Simulation summary

compound, space group, case, functional, surface energy σ [J m⁻²]
monoclinic Nb4Ti, No. 12, "(100)-oriented surface, 20.2 Å thick layer", optB88-vdW, 2.45